Simulation summary

rhombohedral BrO$_3$Rb (space group R3m) by G0W0@r2SCAN => calculated difference between the direct and fundamental G0W0 band gaps without excitonic effects 0.00 eV
triclinic N$_2$O$_6$S$_5$ (space group P1) by HSE => calculated bandgap energy 2.91 eV
TlBiFe2O5 (space group P4/mmm) by r2SCAN+U => calculated smallest direct band-gap energy E$_g$,dir 1.85 eV
monoclinic CrNaO$_4$Ti (space group P2$_1$/m) by r2SCAN+rVV10 => site magnetic moment (max.) 2.35 μB, μ_0M_s 0.00 T, energetic preference for ferromagnetism over the lowest-lying alternative ordering -16 meV per magnetic atom